Simulation summary

gas-phase reaction Zn(CF3)Cl → ZnCl + CF3 | PBE0-D3(BJ) | interatomic distance from zinc to the carbon atom of the leaving ligand in the reactant: 1.965 Å | total Mayer-Wiberg bond order to the leaving ligand: 0.55 | relaxed bond force constant k_relaxed for the bond that dissociates: 214 N/m | atoms-in-molecules (AIM) charge on the leaving ligand in the reactant: -0.44 e | electronic dissociation energy to unrelaxed fragments: 307 kJ/mol
gas-phase reaction ZnMeBr → ZnBr + Me | PBE0-D3(BJ) | interatomic distance from zinc to the carbon atom of the leaving ligand in the reactant: 1.914 Å | total Mayer-Wiberg bond order to the leaving ligand: 0.65 | relaxed bond force constant k_relaxed for the bond that dissociates: 238 N/m | atoms-in-molecules (AIM) charge on the leaving ligand in the reactant: -0.32 e | electronic dissociation energy to unrelaxed fragments: 344 kJ/mol
gas-phase reaction Zn(nPr)2 → Zn(nPr) + nPr | PBE0-D3(BJ) | interatomic distance from zinc to the carbon atom of the leaving ligand in the reactant: 1.944 Å | total Mayer-Wiberg bond order to the leaving ligand: 0.54 | relaxed bond force constant k_relaxed for the bond that dissociates: 214 N/m | atoms-in-molecules (AIM) charge on the leaving ligand in the reactant: -0.40 e | electronic dissociation energy to unrelaxed fragments: 322 kJ/mol
gas-phase reaction Zn(iBu)Cl → ZnCl + iBu | PBE0-D3(BJ) | interatomic distance from zinc to the carbon atom of the leaving ligand in the reactant: 1.929 Å | total Mayer-Wiberg bond order to the leaving ligand: 0.65 | relaxed bond force constant k_relaxed for the bond that dissociates: 222 N/m | atoms-in-molecules (AIM) charge on the leaving ligand in the reactant: -0.29 e | electronic dissociation energy to unrelaxed fragments: 330 kJ/mol
gas-phase reaction Zn(acac)2(CO) → Zn(acac)2 + CO, acac: acetylacetonato | PBE0-D3(BJ) (remark: a ligand is only loosely held) | interatomic distance from zinc to the carbon atom of the leaving ligand in the reactant: 3.399 Å | total Mayer-Wiberg bond order to the leaving ligand: 0.00 | atoms-in-molecules (AIM) charge on the leaving ligand in the reactant: 0.00 e | electronic dissociation energy to unrelaxed fragments: 11 kJ/mol